Computed values

elpasolite Rb<sub>2</sub>NaAlF<sub>6</sub> (space group Fm-3m), point defect Pb<sub>Al</sub>, 1/4 substitution / DFT (r2SCAN) / net magnetic moment of the simulation cell (spin only) 0.999 μB / largest local spin magnetic moment μ<sub>spin</sub> 0.348 μB
UOSe (space group P4/nmm), neutral U vacancy, 24-atom cell / LDA+U / net magnetic moment of the simulation cell (spin only) 11.21 μB / largest local spin magnetic moment μ<sub>spin</sub> 1.600 μB
LiZrNiIn (space group F-43m), Cu substituting for Ni, 1 in 8 / DFT (r2SCAN) (remark: doubtful) / net magnetic moment of the simulation cell (spin only) 0.333 μB / largest local spin magnetic moment μ<sub>spin</sub> 0.042 μB
Sr<sub>3</sub>Zr<sub>2</sub>RuO<sub>9</sub> (space group P4/mmm), point defect Y<sub>Sr</sub> (site 1 of 2), 1/6 substitution / DFT-PBEsol (remark: doubtful) / net magnetic moment of the simulation cell (spin only) 3.003 μB